DFT results

Compound, Symmetry, System, Functional, Remark, Mean electron mass [electron masses]
Na6OTe2, P-3m1, -, r²SCAN, -, 0.24
CaPb2SnTe3S, Pm, -, GGA-PBEsol, -, 0.17
MgPb2I6, C2/m, -, rVV10, -, 0.37
Ag4Cd2Si2SeSTe6, P1, -, r²SCAN, -, 0.12
Ge2BiSb3Se8, Pm, -, rev-vdW-DF2, doubtful: the gap is so narrow that the bands may be inverted, 0.15
Zn2Cd3STe4, Cm, -, GGA-PBEsol, doubtful: it relaxed to a cell whose proportions differ from the given one's by over 8%, 0.07
CaLaCuTe3, P21/m, -, TM, -, 0.46
NiC4N2H8O4, C2/m, -, rVV10, doubtful, 2.13
Sr5CaO6, C2/m, -, DFT-LDA, doubtful, 0.51
InAt3, C2/m, "isolated sheet, 2-layer", r2SCAN+D3(BJ), -, 0.89
Cd2MgZn3O6, Cm, -, GGA-PBEsol, -, 0.13
Mg3Sn5O8, Cmm2, "isolated sheet, 1 monolayer", rev-vdW-DF2, -, 0.66
FeBi2SnO6, P21/c, -, r²SCAN, -, 1.17
Sr5N2Se2, C2/m, -, r²SCAN, -, 0.28
In6Al3GaP10, C2, -, GGA-PBEsol, doubtful: it relaxed to a cell whose proportions differ from the given one's by over 8%, 0.11
Ge2BiSb3Te8, Cm, -, DFT-LDA, doubtful: the gap is so narrow that the bands may be inverted, 0.16
Sc2AsPO8, Amm2, -, GGA-PBEsol, -, 0.97
Sr3TaNbO8, R3m, -, DFT-LDA, -, 0.43
Mg2Ge3O8, C2/m, -, BLYP, -, 0.35
VFe4AlSi2, R-3m, -, MVS, doubtful: the gap is so narrow that the bands may be inverted, 2.02
CsH2AsO4, Fdd2, -, TPSS, -, 0.55
chalcopyrite CdSiAs2, -, -, GGA-PBEsol, -, 0.05
ZnGa2PoTe3, Cm, -, v2-sregTM, -, 0.30
RbTiSe2, C2/c, -, HSE03, doubtful, 1.57
Zr2Sn2S7Se, Pm, "isolated sheet, 2-layer", r2SCAN+rVV10, -, 0.38
YSc5Ga6O18, P3, -, r²SCAN, -, 0.43
LaCrF6, Fm-3m, -, HSE, doubtful, 1.47
Ta2NbVO10, Pm, -, GGA-PBEsol, -, 1.06
Sn3SiO8, Immm, -, r²SCAN, -, 0.25
Fr4SbAs5, Cm, -, r²SCAN, -, 0.49
CdZn4S2Se3, R3m, -, r2SCAN+SOC, -, 0.14
InPbClI2, Cmcm, "isolated sheet, 3-layer", SOGGA, -, 0.44